DFT results

compound & space group & system & experiment & functional & remark & result \\
\hline
TiNb4AlC2 & P-6m2 & (11-20) surface, 4.6 Å film & - & vdW-DF-cx & - & work function 3.38 eV \\
GaAlAsSb & P3m1 & titanium on the aluminum site, sublattice concentration 1/9 & - & SevenNet-l3i5 (machine-learned potential) & - & ΔE_sub 0.32 eV \\
LiMgH3(11-20) & R3c & 5.0 Å thick film & - & DFT-PBE & - & slab thickness d between the centres of the outermost atoms 4.438 Å; minimum atomic pair distance r_min 1.810 Å \\
R-Nb2O5(1 1 0) & - & 11.0 Å thick film & Nb2O5 (phase not stated): ionisation energy 7.79 eV & HSE06@PBE & - & valence band maximum below the vacuum level 7.84 eV \\
rutile-type ZnF2(1 1 0) & - & 10.0 Å thick film & - & DFT-PBEsol & - & valence band maximum below the vacuum level 8.03 eV \\
Ni2MnGa & - & (100) film, about 8 Å thick ({110} on the underlying tetragonal axes), with Re for the outermost Mn & - & DFT-r2SCAN & doubtful & work function 5.02 eV \\
AlInPSb & Pmm2 & - & - & PET-MAD-S 1.6 (machine-learned potential) & - & ΔH_mix relative to In2PSb (P-4m2) and Al2PSb (P-4m2) 13.22 meV per atom \\
GaAlAsP & Pmc2_1 & - & - & DFT-PBEsol & - & crystal density 3.913 g/cm^3; avg. NN distance r_NN 2.382 Å; lattice parameter a 3.926 Å; b lattice parameter 6.788 Å; unit cell dimension c 6.451 Å; average nearest-neighbor distance around As (CN = 4) 2.448 Å \\
Li4Mg8GaAg3 & Pm-3m & - & - & PBE+D3(BJ) & doubtful: it includes the strain energy of another functional's geometry & enthalpy of formation -0.23 eV per atom \\
beta-Si3N4 & P63/m & neutral Si vacancy, 28-atom cell, Si-rich & - & MACE-MPA-0 (machine-learned potential) & - & defect formation enthalpy ΔH_f 11.62 eV \\
La2LuYO6 & Pm & - & - & rev-vdW-DF2 & - & calculated largest energy gap near the Fermi level 3.986 eV; calculated gap between the highest occupied and lowest unoccupied levels 3.986 eV \\
YAl3N4 & Cm & - & - & DFT-PBE & - & calculated bandgap energy 2.38 eV \\
Al4PAsSb2(0 1 0) & Cm & 10.4 Å thick film & - & DFT-r2SCAN & - & valence band maximum below the vacuum level 5.21 eV \\
alpha-SnO & P4/nmm & free-standing 2D crystal, number of layers: 1 & SnO (P4/nmm): electron affinity 3.8 eV (printed film about 4 nm thick, UPS) & r²SCAN+rVV10 & - & conduction band minimum below the vacuum level 2.41 eV \\
BiSb3Te6 & - & phosphorus on the tellurium site (site 3 of 6) in a sheet, sublattice concentration 1/18 & - & DFT-PBEsol & - & lattice parameter a 4.219 Å; b lattice parameter 23.68 Å; distance between the outermost atomic planes 3.938 Å; mean dopant–nearest-neighbour distance 2.514 Å; relative change in area per atom -1.378 % \\
CsAg2Cl2I & P2_1/m & - & - & DFT-HSE06 & - & calculated bandgap energy 3.49 eV \\